First-principles data

Q: What does PBE give for Al2 C5 Ta3 [C2/m]?
A: The enthalpy of formation is -0.27 eV per atom.

Task: estimate the LDA result for Ag1 In1 Ti2 [P4mm] (under uniaxial strain of +1% in the [100] direction).
Answer: theoretical E_g 0.00 eV

Q: What does PBEsol give for ordered CdS0.5Te0.5 [P3m1] ((0001) plane strained biaxially by +2%)?
A: The mean atomic volume is 29.9 Å³ per atom.

Q: What does PET-OMat-S (machine-learned potential) give for Ba2YTaF12 [C222]?
A: The mean atomic volume is 16.1 Å³ per atom.